When YBiSe₃ [P2/m, no. 10] is calculated with DFT (PBE), the net magnetic moment μ is 0.00 Bohr magnetons per atom.

We ran DFT (PBE) on Eu6O5Br4 [P-4m2] and found that its largest site-resolved magnetic moment is 6.59 μ_B, its magnetization is 1.29 T, its abs((N_↑ − N_↓)/(N_↑ + N_↓)) at EF is 99 % and its magnetic energy difference ΔE = E_other − EFM (lowest-energy other order) is 1 meV per magnetic atom.

When RbBr (Fm-3m) is measured, the band gap is 7.4 eV (rocksalt). We ran HSEsol on NaCl-type RbBr and found that its calculated band-gap energy is 5.40 eV.

We ran r2SCAN meta-GGA on EuTa₂O₆ [Pnma, no. 62] and found that its largest site-resolved magnetic moment is 6.62 μ_B, its magnetization is 0.00 T and its magnetic energy difference ΔE = E_other − EFM (lowest-energy other order) is -7 meV per magnetic atom.

When Hg₃AuO₂Br [Cc, no. 9] is calculated with HSE06 hybrid DFT, the calculated smallest direct gap is 1.93 eV.

We ran r²SCAN+U on LiNiMn₂F₇ [P1̄, no. 2] and found that its formation energy per atom is -2.76 eV atom⁻¹.

We ran HSE06 hybrid DFT on orthorhombic ZnSnN₂ [Pna2₁, no. 33] and found that its calculated smallest direct gap is 1.34 eV.

We ran DFT (PBE) on 9R-BaRuO₃ and found that its formation energy per atom is -1.81 eV atom⁻¹.

When Hg₇O₆Cl₂ [P1̄, no. 2] is calculated with r²SCAN+rVV10, the atomic volume is 18.1 Å³ per atom.

When SrCa [P3̄m1, no. 164] is calculated with r²SCAN+rVV10, the net magnetic moment μ is 0.12 Bohr magnetons per atom.

When Ag₂PdO₂ [Immm, no. 71] is calculated with HSE06 hybrid DFT, the calculated smallest direct gap is 2.24 eV.

When U2Co5B4 [Fmmm] is calculated with r2SCAN meta-GGA, the net magnetic moment μ is 0.39 Bohr magnetons per atom.

When NiMn3O5 [Cmcm] is calculated with r²SCAN+U, the largest site-resolved magnetic moment is 4.00 μ_B, the magnetization is 0.00 T and the magnetic energy difference ΔE = E_other − EFM (lowest-energy other order) is -19 meV per magnetic atom.

We ran r²SCAN+rVV10 on Si₄O₇(OH)₂ [C2/c, no. 15] and found that its mass per unit volume is 2.42 g/cm3, its ΔE vs. competing phases is 36 meV per atom and its crystal binding energy relative to isolated atoms is 5.93 eV atom⁻¹.

We ran r²SCAN+U on Cr₃(BO₃)₂ [P2/m, no. 10] and found that its net magnetic moment μ is 0.00 Bohr magnetons per atom.

When Cs₂OsO₄Cl₂ [P4̄m2, no. 115] is calculated with r²SCAN+rVV10, the formation energy per atom is -1.57 eV atom⁻¹.

Experiment gives Ti2O3 (R-3c) a cohesive energy of 6.641 eV per atom (heats of formation). Experiment gives Ti2O3 (corundum type, R-3c) a density of 4486 kg/m³, or 4.486 g/cm³. We ran r2SCAN meta-GGA on Th2S3-type Ti₂O₃ [Pnma, no. 62] and found that its mass per unit volume is 5.31 g/cm3, its ΔE vs. competing phases is -21 meV per atom and its crystal binding energy relative to isolated atoms is 6.74 eV atom⁻¹.

We ran PBEsol+DMFT at 600 K, paramagnetic on CaLaV₂O₆ [Imm2, no. 44] (double counting: following, kelvin: 600) and found that its DMFT gap in the paramagnetic phase is 0.0 eV, its m*/m_band (DMFT) is 2.6, its DMFT-calculated electronic heat capacity coefficient per f.u. is 32.6 mJ/(mol K²), its maximum persistent local magnetic moment along one axis in the paramagnetic state (DMFT) is 1.0 μ_B and its largest instantaneous local magnetic moment along one axis from DMFT is 1.77 μ_B.

When Mn₃O₂F₂ [C2, no. 5] is calculated with r²SCAN+U, the atomic volume is 12.7 Å³ per atom.

We ran BEEF-vdW on LaPt₂Si [Cmcm, no. 63] (compare: mixture) and found that its DFT formation energy E_form (BEEF-vdW) is -1.122 eV atom⁻¹, its standard deviation σ_BEEF of the formation energy E_f is 0.088 eV atom⁻¹, its ensemble spread of the energy of decomposition into competing phases is 7 meV per atom and its ensemble probability of stability against decomposition into its competing phases is 100 %.

When NaLaO₂ [I4₁/amd, no. 141] is calculated with r2SCAN meta-GGA, the mass per unit volume is 4.90 g/cm3, the ΔE vs. competing phases is -68 meV per atom and the crystal binding energy relative to isolated atoms is 5.56 eV atom⁻¹.

We ran HSEsol on BaMgS₂ [I4̄2d, no. 122] and found that its calculated band-gap energy is 3.76 eV.

We ran r2SCAN meta-GGA on La₃HfAs₅ [P6₃/mcm, no. 193] (ISPIN = 1) and found that its bulk modulus B is 74 GPa.

We ran r2SCAN meta-GGA on Sr₂CaWO₆ [C2/m, no. 12] and found that its net magnetic moment μ is 0.00 Bohr magnetons per atom.